Simulation summary

Q: What does mBEEF give for the point defect Te_i^{0} in MgZn6Te7 (R3m, no. 160) (42-atom cell, from the pure elements) (remark: doubtful: it includes the strain energy of another functional's geometry)?
A: The defect formation energy is 1.91 eV.